barium aluminum hafnium oxide BaAl2HfO6 (P4/mmm, no. 123) by GGA-PBEsol -> volume 10.3 Å³ per atom
HfZrIr2Co2Cd2 (P-4m2) by GGA-PBEsol -> density ρ 13.23 g/cm³, mean NN distance 2.725 angstrom, lattice constant a 4.454 angstrom, c lattice constant 6.304 angstrom, mean distance between the cadmium site and the 8 closest atoms 2.728 angstrom
MnFe5Pd2 intermetallic (Pmmm, no. 47), (001) biaxial strain, ε = -1% by GGA-PBEsol -> electronic density of states near the Fermi level (within about 0.2 eV) 0.841 states/eV per atom, spin polarization ratio near the Fermi energy -42.52 %, maximum local spin moment 3.329 μB, elastic strain energy 0.927 meV per atom, mean biaxial stress (tension positive) -0.994 GPa
AgSbSe (Pnma, no. 62), +0.8% uniaxial strain parallel to [001] by SG4 -> elastic strain energy 0.131 meV per atom, uniaxial stress σ (positive in tension) 0.183 GPa
BiHfNaO6Sr (F-43m, no. 216) by HSE06 hybrid DFT -> calculated band gap 3.31 eV
titanium chromium nitride Ti2CrN3 (I4/mmm, no. 139) by PBEsol+DMFT -> largest lasting magnetic moment of any d shell in the paramagnetic regime 1.799 μB, maximum instantaneous local moment of a d shell 2.392 μB
ScTa2In4 intermetallic (I4/mmm, no. 139) by GGA-PBEsol -> lowest zone-center optical phonon frequency (negative if imaginary) 68.87 1/cm
Cu3ZnAl2 intermetallic (Cmmm, no. 65) by GGA-PBEsol -> volume 12.7 Å³ per atom